First-principles data

compound & symmetry & system & functional & remark & ¹⁷⁷Hf isotropic hyperfine parameter a$_{iso}$ [MHz] & ¹⁷⁷Hf dipolar HFC A$_{dip}$ (A∥ = A$_{iso}$ + 2A_dip) [MHz] \\
\hline
polar orthorhombic hafnia & Pca2$_{1}$, orthorhombic & aluminum-fluorine pair (Al$_{\mathrm{Hf}}$–F$_{\mathrm{O}}$), charge -1, spin 1/2, on the O site with 3 Hf at a mean 2.10 Å, about C1 symmetry, nucleus: Hf with 7 O at 2.06 to 2.27 Å, 3.46 Å from the atom with the most spin & PBEsol on HSE06 geometries & hardly checked against measurements for such a metal; this charge is never the stable one; the electron may be partly the host's own; the orbital term is left out, and may be large; the isotropic part lacks core polarization & -6.79 & 2.32 \\